{"formula": "Chevrel-phase TlMo6S8", "xc": "DFT (r2SCAN)", "ρ [g/cc]": 5.82, "formation energy ΔEcp relative to the most competing phases [meV per atom]": 34, "cohesive energy [eV atom⁻¹]": 4.72, "total density of states (TDOS) at EF [per eV per atom]": 0.62}
{"formula": "YRhSn2", "sg": "Cmcm", "xc": "DFT (r2SCAN)", "ρ [g/cc]": 8.19, "formation energy ΔEcp relative to the most competing phases [meV per atom]": 5, "cohesive energy [eV atom⁻¹]": 4.79, "total density of states (TDOS) at EF [per eV per atom]": 0.38}
{"formula": "Zr18N", "sg": "P-3m1, no. 164", "case": "spin-paired calculation", "xc": "DFT (r2SCAN)", "ρ [g/cc]": 6.44, "cohesive energy [eV atom⁻¹]": 5.85, "total density of states (TDOS) at EF [per eV per atom]": 0.603}
{"formula": "ZrTi2Co3", "sg": "P-3m1, no. 164", "xc": "DFT (r2SCAN)", "ρ [g/cc]": 6.97, "formation energy ΔEcp relative to the most competing phases [meV per atom]": 35, "cohesive energy [eV atom⁻¹]": 5.22, "total density of states (TDOS) at EF [per eV per atom]": 0.56}
{"formula": "Ba3MoO6", "sg": "R-3, no. 148", "xc": "r2SCAN+rVV10", "ρ [g/cc]": 5.51, "formation energy ΔEcp relative to the most competing phases [meV per atom]": 78, "cohesive energy [eV atom⁻¹]": 5.76}
{"formula": "Ca3AuSn3", "sg": "Imm2, no. 44", "xc": "DFT (r2SCAN)", "ρ [g/cc]": 5.50, "formation energy ΔEcp relative to the most competing phases [meV per atom]": 78, "cohesive energy [eV atom⁻¹]": 3.47, "total density of states (TDOS) at EF [per eV per atom]": 0.40}
{"formula": "Pr2Ir3Al", "sg": "P63/mmc, no. 194", "xc": "DFT (PBEsol)", "ρ [g/cc]": 13.26, "formation energy ΔEcp relative to the most competing phases [meV per atom]": -25, "total density of states (TDOS) at EF [per eV per atom]": 0.42}
{"formula": "rock-salt LaAs", "sg": "Fm-3m", "expt.": "cohesive energy = 1039 kJ/mol (heats of formation)", "xc": "DFT (r2SCAN)", "ρ [g/cc]": 5.96, "cohesive energy [eV atom⁻¹]": 5.24}
{"formula": "antiperovskite Sc3SnC", "xc": "DFT (r2SCAN)", "ρ [g/cc]": 4.77, "cohesive energy [eV atom⁻¹]": 5.49, "total density of states (TDOS) at EF [per eV per atom]": 0.507}
{"formula": "Mg3HgSe4", "sg": "P-43m, no. 215", "xc": "DFT (r2SCAN)", "ρ [g/cc]": 4.52, "formation energy ΔEcp relative to the most competing phases [meV per atom]": 12, "cohesive energy [eV atom⁻¹]": 3.12}
{"formula": "Ga2TeS2", "sg": "I41md, no. 109", "xc": "DFT (r2SCAN)", "ρ [g/cc]": 4.21, "formation energy ΔEcp relative to the most competing phases [meV per atom]": -21, "cohesive energy [eV atom⁻¹]": 3.45}
{"formula": "LiSbS2", "sg": "R-3", "xc": "r2SCAN+rVV10", "ρ [g/cc]": 3.72, "formation energy ΔEcp relative to the most competing phases [meV per atom]": 13, "cohesive energy [eV atom⁻¹]": 3.41}
{"formula": "Nb8Rh23Al", "sg": "P4/mmm, no. 123", "xc": "DFT (r2SCAN)", "ρ [g/cc]": 11.24, "formation energy ΔEcp relative to the most competing phases [meV per atom]": 18, "cohesive energy [eV atom⁻¹]": 6.23, "total density of states (TDOS) at EF [per eV per atom]": 0.53}
{"formula": "Hg2Cd3SeS4", "sg": "I-4m2, no. 119", "xc": "DFT (r2SCAN)", "ρ [g/cc]": 5.97, "formation energy ΔEcp relative to the most competing phases [meV per atom]": 14, "cohesive energy [eV atom⁻¹]": 2.42}
{"formula": "α-germanium", "case": "spin-paired calculation", "expt.": "Ge (Fd-3m): density = 5.4 g/cm³ (printed as specific gravity), cohesive energy = 377 kJ/mol (heat of atomization)", "xc": "DFT (r2SCAN)", "ρ [g/cc]": 5.28, "cohesive energy [eV atom⁻¹]": 3.88}
{"formula": "ZnAs2", "sg": "P21/c", "expt.": "density = 5.08 g/cm³", "xc": "r2SCAN+rVV10", "ρ [g/cc]": 5.20, "formation energy ΔEcp relative to the most competing phases [meV per atom]": -72, "cohesive energy [eV atom⁻¹]": 2.80}
{"formula": "Ta5Re", "sg": "P4/mmm, no. 123", "xc": "r2SCAN+rVV10", "ρ [g/cc]": 17.54, "formation energy ΔEcp relative to the most competing phases [meV per atom]": 13, "cohesive energy [eV atom⁻¹]": 8.48, "total density of states (TDOS) at EF [per eV per atom]": 0.78}
{"formula": "Zr7N8", "sg": "Fm-3m, no. 225", "xc": "DFT (r2SCAN)", "ρ [g/cc]": 6.57, "cohesive energy [eV atom⁻¹]": 7.08, "total density of states (TDOS) at EF [per eV per atom]": 0.193}
{"formula": "PuCo2Si2", "sg": "I4/mmm", "xc": "DFT (r2SCAN)", "ρ [g/cc]": 9.47, "formation energy ΔEcp relative to the most competing phases [meV per atom]": -102, "cohesive energy [eV atom⁻¹]": 5.04, "total density of states (TDOS) at EF [per eV per atom]": 0.28}
{"formula": "Fe3NiAs4", "sg": "Pm, no. 6", "xc": "r2SCAN+rVV10", "ρ [g/cc]": 7.89, "formation energy ΔEcp relative to the most competing phases [meV per atom]": 28, "cohesive energy [eV atom⁻¹]": 4.15, "total density of states (TDOS) at EF [per eV per atom]": 0.22}
{"formula": "osbornite (titanium mononitride)", "expt.": "density = 5.4 g/cm³ (face-centred cubic, 298 K)", "xc": "r2SCANh", "ρ [g/cc]": 5.47, "formation energy ΔEcp relative to the most competing phases [meV per atom]": -58}
{"formula": "Mn3N", "sg": "P6322, no. 182", "xc": "DFT (r2SCAN)", "ρ [g/cc]": 6.29, "formation energy ΔEcp relative to the most competing phases [meV per atom]": 45, "cohesive energy [eV atom⁻¹]": 3.95, "total density of states (TDOS) at EF [per eV per atom]": 0.46}
{"formula": "tetragonal lithium metaborate", "expt.": "LiBO2 (phase not stated): density = 2.18 g/cm³ (298 K, monoclinic)", "xc": "DFT (r2SCAN)", "ρ [g/cc]": 2.90, "formation energy ΔEcp relative to the most competing phases [meV per atom]": -25, "cohesive energy [eV atom⁻¹]": 5.92}
{"formula": "CaAg2Te2", "sg": "P-3m1, no. 164", "xc": "r2SCAN+rVV10", "ρ [g/cc]": 6.28, "formation energy ΔEcp relative to the most competing phases [meV per atom]": 23, "cohesive energy [eV atom⁻¹]": 3.51}